Compound; Case; Theory; Remark; Segregation energy at the most stable site, relative to a substitutional site in bulk NiSi (negative = favorable segregation) [eV]
Mn on the Ni site at the (011) twin boundary in MnP-type NiSi; one segregated atom for every 0.66 nm² of boundary; RPBE; not checked against measurements; -0.08